DFT results

Task: estimate the r²SCAN+rVV10 result for a CuScP2Se6 monolayer isostructural with monolayer CuInP2S6 (undistorted form, lattice and atoms fully relaxed) (remark: not checked against measurements).
Answer: total-energy difference E_tot − E_tot(polar) 43.38 meV per 10-atom cell